Simulation summary

According to r2SCAN and r2SCAN+rVV10, CaMg2SbAs [P3m1] (remark: signs depend on the cell's orientation) has an electro-optical coefficient r33 of 1.28 pm/V, an electro-optical coefficient r22 of -0.61 pm/V, an electro-optical coefficient r51 of 0.49 pm/V and an electro-optical coefficient r13 of 0.40 pm/V.
At the r2SCAN and r2SCAN+rVV10 level, NO₃Br [P2₁2₁2₁, orthorhombic] (remark: signs depend on the cell's orientation) shows an electro-optical coefficient r41 of -0.30 pm/V, an electro-optical coefficient r52 of -0.25 pm/V and an electro-optical coefficient r63 of 0.20 pm/V.
According to r2SCAN, ZnBeS₂ [Pna2₁, orthorhombic] (remark: signs depend on the cell's orientation) has an electro-optical coefficient r33 of 0.87 pm/V, an electro-optical coefficient r23 of -0.50 pm/V, an electro-optical coefficient r42 of -0.44 pm/V, an electro-optical coefficient r51 of -0.39 pm/V and an electro-optical coefficient r13 of -0.29 pm/V.
At the r2SCAN and r2SCAN+rVV10 level, Bi₂OSe₂ [Cmc2₁, orthorhombic] (remark: signs depend on the cell's orientation) shows an electro-optical coefficient r33 of -11.3 pm/V, an electro-optical coefficient r51 of 7.76 pm/V, an electro-optical coefficient r23 of 4.11 pm/V, an electro-optical coefficient r42 of 4.08 pm/V and an electro-optical coefficient r13 of -0.27 pm/V.